Computed values

With GGA-PBEsol, we obtain for CaP2 (P21/m) a mean distance from the P site to its 2 nearest neighbours of 2.269 Å.

With GGA-PBEsol, we obtain for monoclinic NaPS2 (No. 15) a mean distance from the P site to its 2 nearest neighbours of 2.132 Å.

With r²SCAN, we obtain for monoclinic Cs3RbAu2P2 (No. 6) a mean distance from the P site to its 2 nearest neighbours of 2.401 Å.